Calculated properties

## orthorhombic nickel germanide [Pnma], (0 0 1) face, 11.5 Å film
PET-OMat-S (machine-learned potential) results
surface energy σ: 1.25 J m-2

## Na3Bi [Fm-3m], (110) surface, 10.7 Å film
MS2 results
remark: doubtful: it includes the strain energy of another functional's geometry
surface energy σ: 0.38 J m-2